Formula  Space group  Method  Remark  E_mix (ref. TiSn2S6 and TiZr2S6, both C2/m) [meV atom⁻¹]
S6SnTiZr  Cm  LDA  doubtful: it includes the strain energy of another functional's geometry  11.72